* cubic Mg3Ni2 (P4_132): r2SCAN meta-GGA V/N 15.3 Å³ per atom
* triclinic CuInSi4P4 (P1): r2SCAN meta-GGA V/N 19.6 Å³ per atom
* Ba3Sc2O5F2 (I4/mmm): r2SCAN meta-GGA V/N 15.9 Å³ per atom
* La47ScNi15B (Cm), no spin: r2SCAN meta-GGA V/N 30.0 Å³ per atom